Calculated properties

With r2SCAN+rVV10, we obtain for a single F adatom on bare CoSi2(111), ending in a Si-Co-Si trilayer a d(ad–Si), shortest, most stable site of 1.61 angstrom, a vertical distance above the outermost atom of the clean surface, at the minimum-energy site of 1.53 angstrom, a Bader charge at the most stable site of -0.87 e and an absolute Hirshfeld spin moment of the adatom at its most stable site of 0.00 μB.